Calculated properties

| compound | space group | case | method | remark | result |
|---|---|---|---|---|---|
| α-Al$_{2}$O$_{3}$ | R$\bar{3}$c | Au$_{\mathrm{i}}$ defect, charge 0, spin 1/2, about C1 symmetry, nucleus: O with 3 Al at 1.82 to 1.95 Å and 1 Au at 2.23 Å, 2.23 Å from the atom with the most spin | HSE | this charge is never the stable one | ¹⁷O Fermi contact term -106 MHz; anisotropic part b of the ¹⁷O hyperfine interaction (A∥ = a$_{iso}$ + 2b) -25.0 MHz; ¹⁷O nuclear quadrupole coupling e²Qq/h 1.75 MHz; η$_{EFG}$ 0.63; N↑ − N↓ in the atom's Voronoi cell 0.145 electrons; site-projected net spin of s character (PAW sphere) 0.012 electrons |
| monoclinic ZrO2 | P21/c | Cr on Zr's site, charge -1, spin 3/2, about C1 symmetry, nucleus: O with 1 Cr at 2.09 Å and 3 Zr at 2.15 to 2.26 Å, 2.09 Å from the atom with the most spin | HSE | - | oxygen-17 hyperfine interaction tensor eigenvalue closest to zero 1.44 MHz; intermediate-magnitude principal value of the ¹⁷O hyperfine tensor 1.57 MHz; ¹⁷O A-tensor eigenvalue of largest magnitude 3.90 MHz; core correction A$_{1c}$ to the ¹⁷O Fermi-contact hyperfine coupling -0.32 MHz |
| TaSi2 | P6222 | Sc migration by the vacancy mechanism, on Ta's site, paired with a vacancy of Ta | r²SCAN | - | Bader charge of Sc in the lowest-energy configuration 1.39 e; m_Sc, lowest-energy state 0 μ_B; ground-state relaxation volume -0.2 Å^3; d$_{min}$(Sc-Si) in the lowest-energy configuration 2.62 angstrom; d$_{min}$(Sc-Ta) in the lowest-energy configuration 3.21 angstrom |
| hydrogen-passivated (2×1) reconstruction of the germanium (001) surface, outside the reaction site | - | reaction SnH2* → Sn* + H2(g) (elimination from an adsorbed fragment; the group's H leaves with one of its own H atoms) bridging neighbouring atoms of two dimers in one row (Ge and Ge), 2.56 nm² surface cell | HSE06-D3(BJ)//r2SCAN+rVV10 with a CCSD(T) cluster correction | not checked against measurements | activation energy 1.70 eV; reverse barrier height with respect to the products in their adsorbed state 1.41 eV |